DFT results

[HSE06] wurtzite GaN (P63mc), interstitial W, charge +2, spin 1, about Cs symmetry, nucleus: Ga with 4 N at 1.91 to 2.00 Å, 2.86 Å from the atom with the most spin (remark: the isotropic part lacks core polarization): Fermi contact term for ⁶⁹Ga = 45.2 MHz, dipolar hyperfine coupling T(⁶⁹Ga) (A∥ = A_iso + 2T) = 2.23 MHz